First-principles data

WBr5(g) + 5/2 CH3CH2OH(g) → W(s) + 5/2 CH3CHO(g) + 5 HBr(g)
functional: ωB97M-V with measured sublimation enthalpies
remark: this method missed its lab check
ΔH_rxn(298 K): 1.68 eV

reaction of 5 MoI4(g) with 8 SiH3CH3(g) to give Mo5Si3(s), 5 SiI4(g), 8 H2(g) and 8 CH4(g)
functional: ωB97M(2) with measured sublimation enthalpies and rev-vdW-DF2's formation energy of the solid
remark: the same calculation in ωB97M-V missed its lab check
ΔH_rxn(298 K): -16.27 eV

net reaction Ti(C6H6)2(g) + 2SiH3CH3(g) = TiSi2(s) + C6H6(g) + 4C2H2(g) + 5H2(g)
functional: CCSD(T) with measured sublimation enthalpies and rev-vdW-DF2's formation energy of the solid
ΔH_rxn(298 K): 7.77 eV

reaction Co(Me-amd)2(g) + 2 HCHO(g) → Co(s) + 2 C2H2(g) + 4 HCN(g) + 2 CO(g) + 7 H2(g), Me-amd: N,N'-dimethylacetamidinate
functional: ωB97M(2) with measured sublimation enthalpies
remark: the same calculation in ωB97M-V missed its lab check
ΔH_rxn(298 K): 9.11 eV

reaction 2 Ni(CH2CHCH2)Cp(g) + 7 Al(C2H5)3(g) → Ni2Al3(s) + 2 Al(CH2CHCH2)(C2H5)2(g) + 2 AlCp(g) + 17 C2H4(g) + 17/2 H2(g)
functional: ωB97M-V with measured sublimation enthalpies and rev-vdW-DF2's formation energy of the solid
remark: this method missed its lab check
ΔH_rxn(298 K): 9.97 eV